Relaxed structures from a DFT study of the aqueous cleavage of the Si-O bond of SiF3-OSiH3 (a cluster model of SiO2) by water (helped by H2SO4); 3 further explicit waters, its parts already together

They can include metastable forms and fragments. Learned potentials proposed many of the starting structures.

The products' complex (3 F, 13 H, 9 O, 1 S and 2 Si atoms, singlet), relaxed in B3LYP-D4 in a continuum of water:
28
pbc="F F F"
F -1.367 -0.929 2.97
Si -1.386 -1.692 1.576
F 0.118 -1.856 1.1
F -1.892 -3.158 1.931
O 0.131 1.187 1.21
Si 0.114 1.964 2.689
O -2.353 -1.005 0.529
O 0.21 1.317 -2.525
S -1.2 1.277 -2.109
O -1.617 -0.108 -1.805
O -2.091 1.966 -3.011
O -1.307 2.077 -0.754
O 0.023 -2.383 -2.03
O 1.844 -0.614 -1.911
O 2.476 -0.009 0.541
H 0.862 3.243 2.606
H 0.735 1.103 3.721
H -1.307 2.232 2.995
H -0.715 1.697 -0.018
H -2.073 -0.632 -0.357
H -0.693 -1.713 -2.056
H 0.983 0.757 0.936
H -0.016 -2.841 -2.885
H 2.129 -0.451 -0.951
H 1.205 -1.428 -1.942
H 1.256 0.172 -2.165
H 2.682 -0.751 1.134
H 3.25 0.578 0.58
